Computed values

* AgCuZnSiS₄ (Pc), randomly mixed alloy: hybrid DFT (HSE06) theoretical fundamental gap including spin–orbit effects 2.92 eV, theoretical Eg bowing factor 0.53 eV
* AgSnTeSe (R-3m): r2SCAN+rVV10 theoretical fundamental gap including spin–orbit effects 0.00 eV
* In0.892Ga0.108P (F-43m), random alloy: hybrid DFT (HSE06) theoretical fundamental gap including spin–orbit effects 1.49 eV, theoretical Eg bowing factor 0.62 eV
* In₀.₉₃₃Sc₀.₀₆₇N (P6₃mc), randomly mixed alloy: hybrid DFT (HSE06) theoretical fundamental gap including spin–orbit effects 1.03 eV
* Zr₅Os₄Ag (P4/mmm): DFT (r2SCAN) theoretical fundamental gap including spin–orbit effects 0.00 eV
* Ba₂VAsO₇ (P1̄), randomly mixed alloy: hybrid DFT (HSE06) theoretical fundamental gap including spin–orbit effects 5.25 eV
* Al₀.₂₅Sc₀.₇₅F₃ (R3̄c), randomly mixed alloy: hybrid DFT (HSE06) theoretical fundamental gap including spin–orbit effects 8.89 eV
* SrHf0.125Sn0.875O3 (I4/mcm), random alloy: hybrid DFT (HSE06) (remark: The cell didn't keep the structure that is given, since the atoms of one kind of site moved 0.32 Å together, so its values are those of a distorted form) theoretical fundamental gap including spin–orbit effects 3.89 eV, theoretical smallest direct gap 4.04 eV